First-principles data

- Ag3MnPd3O8 in C2/m: r2SCAN meta-GGA elastic constant C44 9.4 GPa, elastic constant C55 9.1 GPa, elastic constant C66 36.5 GPa, elastic constant C15 -13.6 GPa, elastic constant C25 -11.3 GPa, elastic constant C35 -32.3 GPa
- HgBeS2 in Pna21: r2SCAN meta-GGA elastic constant C11 115 GPa, elastic constant C12 55.7 GPa, elastic constant C13 41.6 GPa, elastic constant C22 127 GPa, elastic constant C23 49.1 GPa, elastic constant C33 152 GPa
- VYSe4 in P-1, #2: r2SCAN+rVV10 elastic constant C45 1.7 GPa, elastic constant C46 -1.7 GPa, elastic constant C56 0.8 GPa
- MnBi2F12 in P1, #1: r2SCAN+U elastic constant C11 86.6 GPa, elastic constant C12 13.1 GPa, elastic constant C13 37.4 GPa, elastic constant C22 28.0 GPa, elastic constant C23 18.9 GPa, elastic constant C33 75.1 GPa